Within B3LYP-D4/C-PCM, hydrolysis of Si(GeH3)3–GeH3 (a cluster mimicking SiGe) at the Si–Ge bond promoted by NH3(aq) (extra explicit waters: 3, etchant: 1 M, mechanism: associative) (remark: this method missed its lab check; ωB97M-V's barriers for Ge and SiGe are far above those from measured etch rates) is found to have a Gibbs free energy rise ΔG (25 °C, between the two barrier-defining points of ωB97M-V) of 105.2 kJ mol⁻¹.
Within B3LYP-D4/C-PCM, the aqueous cleavage of the Si-N bond of SiF3-NHSi(OH)3 (a cluster model of silicon nitride) by F⁻ (3 further explicit waters, etchant at 1 mol/L, associative path) (remark: this method missed its lab check; ωB97M-V's Si-N barriers are far below those from measured etch rates) is found to have a Gibbs free energy rise ΔG (25 °C, between the two barrier-defining points of ωB97M-V) of 54.0 kJ mol⁻¹.
Within B3LYP-D4/C-PCM, Si–Br bond scission by OH⁻(aq) in the Si(SiH3)3–Br cluster representing a halogen-etched Si surface (3 extra explicit H2O, [etchant] = 1 M, direct route, no adduct) (remark: this method missed its lab check; rough, as its top isn't a saddle) is found to have a Gibbs free energy rise ΔG (25 °C, between the two barrier-defining points of ωB97M-V) of 38.0 kJ mol⁻¹.
Within B3LYP-D4/C-PCM, the oxidative attack of H2O2 on the Ga–P bond of the Ga(OH)2(H2O)–PH2 cluster model of GaP in water (3 additional explicit water molecules, 1 M etchant, stepwise oxidation) (remark: this method missed its lab check; the metal has fewer neighbors than in many solids, so may react far more easily than its film; the metal may hold too few waters; ωB97M-V's barriers on metals are below measured ones) is found to have a Gibbs free energy rise ΔG (25 °C, between the two barrier-defining points of ωB97M-V) of 85.0 kJ mol⁻¹.